Computed values

1. gas-phase dissociation SH(OMe)⁺ → SH⁺ + OCH3: ωB97M-V//ωB97X-D3(BJ) (remark: not checked against measurements) 0 K dissociation energy 4.10 eV
2. gas-phase Pd–I bond cleavage in PdI⁻ yielding Pd⁻ + I: ωB97M-V//ωB97X-D3(BJ) (remark: not checked against measurements; includes a large, rough spin-orbit shift) 0 K dissociation energy 3.87 eV
3. the gas-phase dissociation MoCl2Br3⁺ → MoClBr3 + Cl⁺: ωB97M-V//ωB97X-D3(BJ) (remark: not checked against measurements; a ground state's spin is unsure) 0 K dissociation energy 5.42 eV
4. dissociation of TiCl3(NH2)⁻ into TiCl2(NH2)⁻ and Cl in the gas phase: ωB97M-V//ωB97X-D3(BJ) (remark: not checked against measurements; unsure, as CCSD(T) disagrees) 0 K dissociation energy 4.93 eV
5. gas-phase dissociation Ta(NEtMe)2⁻ → Ta(NEtMe)⁻ + NEtMe: ωB97M-V//ωB97X-D3(BJ) (remark: not checked against measurements; a ground state's spin is unsure) 0 K dissociation energy 3.82 eV
6. NH3 loss from the weakly bound gas-phase complex BCl(NH3)⁻ to give BCl⁻: ωB97M-V//ωB97X-D3(BJ) (remark: not checked against measurements; the ion is at best metastable; a dipole-bound anion wouldn't show in this basis) 0 K dissociation energy 0.23 eV
7. dissociation of AlOI⁻ into AlI⁻ and O in the gas phase: ωB97M-V//ωB97X-D3(BJ) (remark: not checked against measurements) 0 K dissociation energy 5.71 eV
8. gas-phase dissociation GeF4(NH3)⁻ (in loosely held pieces) → GeF3(NH3)⁻ (as loosely held pieces) + F: ωB97M-V//ωB97X-D3(BJ) (remark: not checked against measurements) 0 K dissociation energy 2.83 eV
9. gas-phase fragmentation of CuF(NH2)⁺ to F⁺ and neutral Cu(NH2): ωB97M-V//ωB97X-D3(BJ) (remark: not checked against measurements; the double hybrid and the other functionals disagree; a ground state's spin is unsure) 0 K dissociation energy 11.79 eV
10. dissociation of SiOClBr⁻ into SiOCl and Br⁻ in the gas phase: ωB97M-V//ωB97X-D3(BJ) (remark: not checked against measurements) 0 K dissociation energy 2.17 eV
11. removal of one neutral fluorine atom from SeOF4⁺ in vacuum to leave SeOF3⁺: ωB97M-V//ωB97X-D3(BJ) (remark: not checked against measurements) 0 K dissociation energy 1.15 eV
12. the gas-phase dissociation GeH3(tBu)⁺ → GeH2(tBu) + H⁺: ωB97M-V//ωB97X-D3(BJ) (remark: not checked against measurements) 0 K dissociation energy 8.35 eV
13. gas-phase dissociation Ti(OMe)3(SMe)⁺ → Ti(OMe)3 + SMe⁺: ωB97M-V//ωB97X-D3(BJ) (remark: not checked against measurements) 0 K dissociation energy 4.13 eV
14. gas-phase dissociation SiMe4⁺ → SiMe3 + CH3⁺: ωB97M-V//ωB97X-D3(BJ) (remark: not checked against measurements) 0 K dissociation energy 4.44 eV
15. the gas-phase dissociation SiHClBrI⁻ → SiClBrI + H⁻: ωB97M-V//ωB97X-D3(BJ) (remark: not checked against measurements) 0 K dissociation energy 4.05 eV
16. gas-phase dissociation GeMe2I⁻ → GeMe2 + I⁻: ωB97M-V//ωB97X-D3(BJ) (remark: not checked against measurements; a structure keeps a stray imaginary mode) 0 K dissociation energy 1.12 eV
17. gas-phase dissociation IrCp(chd)⁺ → Ir(chd)⁺ + Cp, chd: 1,3-cyclohexadiene: ωB97M-V//ωB97X-D3(BJ) (remark: not checked against measurements) 0 K dissociation energy 4.81 eV
18. gas-phase dissociation MoCl4(NEtMe)⁺ → MoCl4⁺ + NEtMe: ωB97M-V//ωB97X-D3(BJ) (remark: not checked against measurements; the ion is at best metastable) 0 K dissociation energy 2.18 eV
19. gas-phase dissociation Zn(OH)(hfac)⁻ → Zn(OH) + hfac⁻, hfac: hexafluoroacetylacetonato: ωB97M-V//ωB97X-D3(BJ) (remark: not checked against measurements) 0 K dissociation energy 2.29 eV
20. gas-phase dissociation AlMe2(iPr)⁺ → AlMe(iPr)⁺ + CH3: ωB97M-V//ωB97X-D3(BJ) (remark: not checked against measurements) 0 K dissociation energy 1.62 eV
21. RuBr2(CO)3⁺ formation via neutral loss of CO from RuBr2(CO)4⁺ in the gas phase: ωB97M-V//ωB97X-D3(BJ) (remark: not checked against measurements) 0 K dissociation energy 1.47 eV
22. removal of one neutral fluorine atom from SnFCl3⁺ in vacuum to leave SnCl3⁺: ωB97M-V//ωB97X-D3(BJ) (remark: not checked against measurements) 0 K dissociation energy 1.69 eV
23. HfF3⁺ formation via neutral loss of OH from HfF3(OH)⁺ in the gas phase: ωB97M-V//ωB97X-D3(BJ) (remark: not checked against measurements) 0 K dissociation energy 1.80 eV
24. gas-phase dissociation MgCp(SH)⁺ → Mg(SH)⁺ + Cp: ωB97M-V//ωB97X-D3(BJ) (remark: not checked against measurements) 0 K dissociation energy 2.17 eV